{"formula": "bare Ge(100) slab with p(2×2) dimer buckling", "case": "Cl atom (in Cl3Si; bonded to Si; one of 6 alike) of the adsorbed product of the step Si2Cl6 → SiCl3* + SiCl3* (SiCl3 = trichlorosilyl), adsorbed at an areal density of 0.78/nm²", "xc": "r²SCAN on r²SCAN+rVV10 geometries", "remark": "the product may have lower forms", "Bader atomic charge q(Cl) in the electronic ground state [e]": -0.76, "final-state partial charge on Cl from Bader analysis, including the charge of the core hole [e]": -0.03, "core-hole-induced increase in the adsorbate's Bader electron count (overestimates CT)": 0.29, "difference between the highest and lowest initial-state Cl 2p3/2 shifts of like atoms [eV]": 0.22}
{"formula": "(001)-oriented monoclinic HfO2 after surface hydroxylation (7.6 × 10¹⁴ OH/cm² in bridging sites)", "case": "Cl atom (bonded to Cl) of intact adsorbed Cl2, adsorbed at an areal density of 0.95/nm²", "xc": "r²SCAN on r²SCAN+rVV10 geometries", "Bader atomic charge q(Cl) in the electronic ground state [e]": -0.11}
{"formula": "hydroxylated w-ZnO(0001) with a bridging OH coverage of 5.6 nm⁻²", "case": "Cl atom (bonded to O and Zn of the surface; accepting an H bond from O) of reacted Cl2 (split into Cl (on Zn) and Cl (on O and Zn)), adsorbed at an areal density of 0.92/nm²", "xc": "r²SCAN on r²SCAN+rVV10 geometries", "remark": "the slab has an unscreened polarization field; other products may be lower; less sure, as electrons probably drifted into a level that the hole pulls down", "final-state partial charge on Cl from Bader analysis, including the charge of the core hole [e]": 0.46, "core-hole-induced increase in the adsorbate's Bader electron count (overestimates CT)": 0.56}
{"formula": "amorphous Al2O3 with 7.2 OH per nm²", "case": "Cl atom (in Cl3Ti; bonded to Ti; one of 3 alike) of the adsorbed product of the step O-H* + TiCl4 → O-TiCl3* + HCl, coverage 0.90 per nm²", "xc": "r²SCAN on r²SCAN+rVV10 geometries", "remark": "one small patch, and a learned potential made the glass; the surface is metastable, as it has a lower form; the product may have lower forms", "Bader atomic charge q(Cl) in the electronic ground state [e]": -0.59, "final-state partial charge on Cl from Bader analysis, including the charge of the core hole [e]": 0.09, "core-hole-induced increase in the adsorbate's Bader electron count (overestimates CT)": 0.14, "difference between the highest and lowest initial-state Cl 2p3/2 shifts of like atoms [eV]": 0.15}
{"formula": "bare Au(111) surface", "case": "Cl atom (in Cl4Mo; bonded to Mo; Cl-Mo 2.31 Å) of the adsorbed product of the step MoCl5 → MoCl4* + Cl*, adsorbed at an areal density of 0.86/nm²", "xc": "r²SCAN on r²SCAN+rVV10 geometries", "remark": "the real surface's full reconstruction is left out; the product may have lower forms", "Bader atomic charge q(Cl) in the electronic ground state [e]": -0.47, "final-state partial charge on Cl from Bader analysis, including the charge of the core hole [e]": 0.03, "core-hole-induced increase in the adsorbate's Bader electron count (overestimates CT)": 0.73}